First-principles data

compound	system	theory	remark	surface-normal component of the infrared intensity per cell [km/mol]
hydroxylated α-cristobalite SiO2(101) (single silanols, 4.9 OH/nm²)	band of the bend of OH bonded to Hf (one mode per cell) at the reacting site before the step Hf-O-H* + SiMe3(NMe2) → Hf-O-SiMe3* + HNMe2 (earlier: HfCl4 binds at O-H and loses Cl as HCl, then H2O replaces the grafted group's Cl with OH, releasing HCl (three times)), in-plane cell area of 1.6 nm²	r2SCAN+rVV10	not checked against measurements; less sure, as it couples to atoms that were held	16